{"compound": "Ag", "space_group": "Fm-3m", "system": "Mo on Ag's site", "method": "GGA-PBEsol", "local magnetic moment of the Mo defect atom, positive when parallel to the cell's total moment [μ_B]": 1.81}